[RPBE//rev-vdW-DF2] CO2 adsorbed on Rh(211) precovered with 7.5 O per nm², 1.07 nm² cell (remark: the same calculation in rev-vdW-DF2 missed its lab check on clean surfaces): binding energy to the surface (negative if bound) = 0.06 eV
[PBEsol] zinc blende SiGe in #216, W_i defect, alloy with ordered site occupancies, in the most stable geometry found along its diffusion pathway (remark: not checked against measurements): triply degenerate eigenvalue of the elastic dipole tensor (q = 0, > 0 for dilatation of the crystal) = 1.9 eV
[rev-vdW-DF2//r2SCAN+rVV10] β-ZrF4(-111) slab, ligand transfer F* + AlH(CH3)2 → H* + AlF(CH3)2, which hands H to a top Zr atom (originally bonded to 6 F), 1.80 nm² slab cell (remark: r2SCAN+rVV10 missed its lab check on barriers; a higher saddle may lie on the way; a lower path may exist): energy barrier from the adsorbed state = 0.57 eV, relative energy of the transition state, with the separated reactants as zero = -0.73 eV, barrier for the reverse step, starting from the adsorbed products = 0.17 eV, overall activation barrier including product desorption (maximum energy increase from any state to a subsequent one) = 1.86 eV
[r2SCAN molecular dynamics] fluorinated monoclinic HfO2(-111), with 18.3 F per nm², then modified (O replaced by 2 F: 2.3 per nm²), recoil ejection of HfF2 from the surface, outward normal recoil of the entire HfF2 group, E = 10.04 eV (5 Hf-F bonds to the substrate, Hf depth 1.52 Å from the topmost atom), 1.31 nm² lateral cell, 0 K, 1 trajectory, ejected fragment = kicked atoms + ligands carried along − any that split off (remark: may be off, as the trajectory didn't conserve energy well): kinetic energy of the leaving fragment in the normal direction, t = 20.04 fs = 8.55 eV, kinetic energy of the leaving fragment in the normal direction, t = 38.04 fs = 6.44 eV, kinetic energy of the leaving fragment in the normal direction, t = 59.04 fs = 4.24 eV, kinetic energy of the leaving fragment in the normal direction, t = 89.04 fs = 2.17 eV, kinetic energy of the leaving fragment in the normal direction, t = 130.93 fs = 1.91 eV, kinetic energy of the leaving fragment in the normal direction, t = 177.77 fs = 1.34 eV